PBEsol on r²SCAN geometries run on initially bare Si(100), with buckled dimers (p(2×2)), then modified (added HBr: 6.8 per nm²), recoil ejection of Br from the surface, kick along the outward normal to the Br atom, which has 1 Br-Si bond to the surface and is outermost, 1.18 nm² cell at 0 K (remark: the same calculation in r2SCAN missed its lab check on differences between elements' cohesive energies) finished: neutral Br removal energy at frozen geometry = 4.06 eV
DD-PBE0 run on fluorine-on-oxygen substitutional defect in amorphous indium-gallium-zinc oxide (In:Ga:Zn molar ratio of 2:1:1), O site originally coordinated by two Ga at 1.83 and 1.88 Å and one In at 2.12 Å (remark: a learned potential made the glass; not checked against measurements; one site in one model) finished: Fermi level, counted upwards from the conduction band minimum, at which the ion takes two electrons and parts into a neutral O vacancy and a distant ion (charge +1) = 0.27 eV
HSE06 on r²SCAN geometries run on amorphous mixed oxide of indium, gallium and zinc in the atomic proportions 3:1:1, O atom (bonded to 3 In and 1 Zn; 3.16 Å from the defect) at interstitial H (charge -1; as H on metal; nearest metals Zn at 1.6 Å, In at 2.3 Å, In at 2.6 Å, Zn at 3.7 Å and Ga at 3.7 Å) (remark: such values missed their lab check; a learned potential made the glass; usually not the lowest form at this charge; includes a lasting rearrangement of the glass) finished: ¹⁷O quadrupole coupling C_Q (eQV_zz/h) = 0.97 MHz
r²SCAN+rVV10 run on Si0.5Ge0.5(100), with OH on each dimer's Si and H on its Ge, on alternate sides of the row, band of the O-H stretch of weakly hydrogen-bonded OH bonded to Si (2 modes per cell) at the reacting site after the step O-H* + SiMe3(NMe2) → O-SiMe3* + HNMe2, 1.2 nm² cell (remark: one random arrangement of the alloy; the product may have lower forms) finished: lowest harmonic frequency in the band = 3753 cm⁻¹, highest harmonic normal-mode frequency within the band = 3768 cm⁻¹
r2SCAN run on P63mc phase of ZnO incorporating 1.2×10²¹ V atoms per cm³ in place of 2.78% of its Zn atoms, periodic neutral impurities, r2SCAN lattice of the undoped host, spin-orbit coupling neglected (remark: not checked against measurements) finished: Fermi level position above the conduction band edge of the undoped host in the rigid-band approximation (RBA) at the same electron count = 1.216 eV, N(EF) of the undoped host with rigid bands filled to the same electron concentration = 2e+21 per eV per cm³
r2SCAN run on Ga2O3 with an amorphous structure, Ga atom (with a share of the trapped electrons; neighbours O at 1.94, 1.94, 1.96 and 2.10 Å; nearest metal Ga at 2.40 Å; 1.88 Å from the defect) at an O vacancy holding one H (charge -1; as H on metal; the missing O was bonded to 3 Ga; nearest metals Ga at 1.6 Å, Ga at 1.9 Å, Ga at 2.1 Å, Ga at 3.2 Å and Ga at 3.4 Å) (remark: a learned potential made the glass; metals trap two of the electrons) finished: sphere-projected s population difference for the same atom (defective minus defect-free) = 0.09
r²SCAN+rVV10 run on polar orthorhombic (Pca21) Hf0.5Zr0.5O2 with La on 6.25% of the cation sites and Cl on 3.12% of the anion sites, stress-free, one quasi-random Hf15Zr15La2O62Cl2 cell finished: mean Born effective charge on La atoms = 4.31 e, mean Born effective charge on Hf atoms = 5.23 e, mean Born effective charge on Zr atoms = 5.28 e, mean Born effective charge on O atoms = -2.65 e, mean Born effective charge on Cl atoms = -1.17 e
optB88-vdW//rev-vdW-DF2 run on cyclo[C(CH3)CH2CH2CHCH] adsorbed on Si-terminated ZrSi2(021) (axes c < a < b) (remark: the same calculation in rev-vdW-DF2 missed its lab check) finished: energy of formation from CH4(g) and H2(g) = 4.50 eV
r2SCAN run on hafnium nitride (HfN) (space group Fm-3m), vacancy-mediated migration of cadmium, substituting for N, as a complex with a vacant N site (remark: not checked against measurements; activation energies built on it missed their lab check) finished: 3D migration barrier = 3.19 eV, highest saddle-point energy for solute jumps, relative to the most stable solute–vacancy pair = 2.76 eV
HSE06 ΔSCF run on Si4O5N2 on (001)-oriented Si, added S atom (bonded to 2 Si at 2.10 to 2.12 Å with an angle of 95°; 4.0 Å into the amorphous Si4O5N2 from the interface) at an N dangling bond (backed by two Si) with S in place of the N (charge 0; 4.0 Å into the amorphous Si4O5N2 from the interface) in a stack (remark: atoms' shifts narrowly missed their lab check; one small model of the interface) finished: S 2p3/2 peak position in binding energy (zero at the Si VBM, one-point experimental calibration) = 161.86 eV
r2SCAN run on cubic indium oxide, arsenic-for-oxygen substitution, spin state with total moment 1 μB for defect charge +2 and 0 μB for defect charge +1 (remark: it has rearranged away from the named sites; one charge is never the lowest (negative U); such energies were too low in their lab check) finished: vertical photoluminescence energy for electron capture at charge +2 = 0.08 eV, vertical defect-to-conduction-band transition energy, initial charge +1 = 1.45 eV
BEEF-vdW on rev-vdW-DF2 geometries run on pristine Ir(111), ordered monolayer of the thiol C12H10S (R-SH → RS* + ½ H2, R = biphenyl-4-yl), molecular coverage 4.49 nm⁻², 2 per periodic cell (remark: not checked against measurements) finished: bare-substrate work function = 5.72 eV
r²SCAN+rVV10 run on otherwise H-saturated 4H-SiC(0001), reaction SiCl4(g) → SiCl3* + Cl* (dissociative adsorption) at two neighbouring top atoms (bare Si and bare Si), slab model with a 0.98 nm² lateral cell (remark: its electronic state is in doubt) finished: ZPE correction to the reaction energy, separated reactants → product = 0.04 eV
LAK on r²SCAN geometries run on amorphous GaZnO_x (Ga/Zn = 1/2), O atom (bonded to 1 Ga and 3 Zn; 3.79 Å from the defect) at an O vacancy holding one H (charge +1; as H on metal; the missing O was bonded to 1 Ga and 2 Zn; nearest metals Ga at 1.7 Å, Zn at 1.9 Å, Zn at 3.3 Å, Zn at 3.3 Å and Ga at 3.3 Å) (remark: such values missed their lab check; a learned potential made the glass) finished: ¹⁷O quadrupole coupling C_Q (eQV_zz/h) = -2.22 MHz
HSE06 on r²SCAN geometries run on amorphous In-Ga oxide (In:Ga = 1:5), O atom (bonded to 3 Ga at 1.85 to 1.95 Å), defect-free, quenched sample 3 (remark: such values missed their lab check; a learned potential made the glass) finished: ¹⁷O quadrupole coupling C_Q (eQV_zz/h) = 7.42 MHz
HISS run on O vacancy with added N near the interface of amorphous HfO2 on monolayer MoS2, 1.1 angstroms inside the HfO2 (amorphous) from interface 1 (remark: one site in one model; the defect moves or rebonds away from this site; a lower structure may be missing; not checked against measurements) finished: nitrogen binding energy (positive when bound, relative to the free atom) for a charge-conserving reaction at q = +2 = 1.13 eV, E_bind (free N atom reference, >0 = bound), EF = E_VBM of single-layer MoS2 = 2.06 eV, E_bind (free N atom reference, >0 = bound), EF at midgap of single-layer MoS2 = 1.69 eV, ΔEb (positive if bound) vs. a free N atom, EF = Ec of monolayer MoS2 = 2.76 eV
PBE0-D3(BJ)/SMD//B3LYP-D4 run on Sn-O bond breaking by HCl(aq) in SnO modeled as a Sn(OH)-OSnOH cluster, with 3 extra waters treated explicitly, 1 mol L⁻¹ preassembled etchant, metal first coordinates the incoming group (remark: this method missed its lab check; no saddle was found, so a constrained structure stands in for it; includes the metal's uptake of water; the metal may hold too few waters; forms with a further bridge, which can be much lower, were left out) finished: free energy of the second transition state (Sn–O bond breaking) relative to the isolated reactants at 25 °C = -101.3 kJ mol⁻¹
HSE06 run on near-interface Ge vacancy in SiO2/Si0.5Ge0.5(001) (Si0.5Ge0.5 pseudomorphic to Si), depth in Si0.5Ge0.5 = 2.0 Å relative to interface 2, first-shell neighbours 1×Ge, 3×Si (remark: one site in one model; one charge is only metastable; a nearby site is lower; a lower state of another sort isn't counted; the defect moves or rebonds away from this site; includes a wider rearrangement of the stack; not converged with the cell's size; this method missed its lab check) finished: Et − Ev (-1/-2), Si0.5Ge0.5 = 0.81 eV, trap level (-1/-2) below EC of Si0.5Ge0.5 = -0.08 eV, (-1/-2) charge transition level above the VBM of amorphous SiO2 = 5.49 eV, EC − Et (-1/-2, a-SiO2) = 1.98 eV
r2SCAN run on amorphous GaZnO_x (Ga/Zn = 2/1), Zn atom (bonded to 4 O at 1.92 to 2.07 Å), quenched structure 4, no defects (remark: such values missed their lab check; a learned potential made the glass) finished: ⁶⁷Zn quadrupole coupling C_Q (eQV_zz/h) = 23.4 MHz, EFG asymmetry parameter η = 0.71
PBE0-D3(BJ)/SMD//B3LYP-D4 run on Si-Ge bond breaking by HF(aq) in SiGe modeled as a SiH2(GeH3)-GeH3 cluster, with 4 extra explicit water molecules and 1 M etchant, via an associative route (remark: this method missed its lab check; in ωB97M-V/SMD it lies below a neighboring minimum, so is no barrier from that side) finished: free energy of the second transition state (Si–Ge bond breaking) relative to the isolated reactants at 25 °C = 93.0 kJ mol⁻¹, free energy of the H-transfer transition state TS3 relative to the isolated reactants at 25 °C = 94.9 kJ mol⁻¹
r²SCAN+rVV10 run on F/Nb(110) with 19.6 F atoms nm⁻² adsorbed on the originally clean surface, periodic surface cell, 0.92 nm² in area (remark: a rebuilt layer, which a real surface needn't reach; this method missed its lab check on level shifts) finished: electron work function = 5.82 eV, Φ(modified) − Φ(unmodified) = 1.13 eV
DD-PBE0 on HSE06 geometries run on c-boron nitride, carbon-hydrogen pair (C_B–H_i), charge -1, spin 1/2, about Cs symmetry, nucleus: B with 4 N at 1.54 to 1.57 Å, 2.43 Å from the atom with the most spin, mean of 2 alike (remark: this charge is never the stable one) finished: isotropic ¹¹B hyperfine coupling constant = 17.0 MHz, dipolar hyperfine coupling T of ¹¹B (A∥ = a_iso + 2T) = 1.94 MHz, nuclear quadrupole coupling constant of ¹¹B = -0.14 MHz, net spin within the atom's Voronoi cell = 0.021 electrons
optB88-vdW//rev-vdW-DF2 run on the reaction Sc(Me-amd)Cp2* → Sc(Me-amd)(Cp)* + (Cp)* on Sc/Si-terminated ScSi(010) (axes c < a < b), Me-amd: N,N'-dimethylacetamidinate (remark: the same calculation in rev-vdW-DF2 missed its lab check; an adsorbate's ring lies on the surface, and has nearly left its metal) finished: activation energy from the adsorbed reactant = 0.07 eV
ωB97M-V/SMD//B3LYP-D4 run on fourth transition state in the aqueous cleavage of the Si-O bond of SiF3-OTi(OH)3 (a cluster model of a silicate of Ti) by F⁻, 3 further explicit waters, etchant at 1 mol/L, associative path; at this point: Si-O breaks finished: Wiberg bond order between the central Si and the leaving O = 0.10, central Si atomic charge (IAO) = 2.02 e, IAO charge q(O) of the leaving atom = -0.71 e